amorphous InGaZnO$_4$, O atom (bonded to 1 In, 1 Ga and 2 Zn; 3.31 Å from the defect) at interstitial H (charge +1; as a hydroxyl; nearest metals Ga at 2.3 Å, In at 2.6 Å, Ga at 2.6 Å, Zn at 2.7 Å and Ga at 2.9 Å) / r²SCAN (remark: such values missed their lab check; a learned potential made the glass) / NQCC C_Q for ¹⁷O -2.29 MHz / asymmetry η$_Q$ of the quadrupole coupling tensor 0.79